Calculated properties

HSE06 hybrid DFT gives orthorhombic CuCsS (space group Cmcm, No. 63) a calculated minimum direct band gap of 2.62 eV and a calculated Eg (with SOC) of 2.61 eV.

r2SCAN+rVV10 gives rhombohedral YFrS2 (space group R-3m, No. 166) a calculated minimum direct band gap of 2.95 eV, a calculated Eg (with SOC) of 2.36 eV and a calculated minimum vertical band gap in the presence of SOC of 2.91 eV.

HSE06 hybrid DFT predicts that trigonal ordered K0.5Na0.5ZnP (space group P-3m1, No. 164) has a calculated minimum direct band gap of 1.79 eV and a calculated Eg (with SOC) of 1.78 eV.

HSE06 hybrid DFT gives tetragonal Rb3CmF8 (space group I4/mmm, No. 139) a calculated minimum direct band gap of 1.17 eV and a calculated Eg (with SOC) of 1.17 eV.

HSE06 hybrid DFT gives trigonal Mg2AgCs3Br8 (space group P-3m1, No. 164) a calculated minimum direct band gap of 4.49 eV and a calculated Eg (with SOC) of 4.34 eV.

HSE06 hybrid DFT gives Fr2NbAtBr5 (space group I4mm) a calculated minimum direct band gap of 1.16 eV.

r2SCAN+U gives monoclinic copper(II) tantalate (space group C2/m, No. 12) a calculated minimum direct band gap of 2.29 eV and a calculated Eg (with SOC) of 2.18 eV. Experimentally, CuTa2O6 (phase not stated) has a band gap of 2.4 eV.

r2SCAN+rVV10 gives simple cubic bismuth a calculated minimum direct band gap of 0.46 eV and a calculated Eg (with SOC) of 0.00 eV. Experimentally, Bi (R-3m) has a smallest direct gap of 0.01 eV (0 K, L-point gap of a semimetal, indirect band overlap). Experimentally, Bi (phase not stated) has a band gap of 0.8 eV (monolayer, planar honeycomb bonded to SiC(0001), topologically nontrivial gap).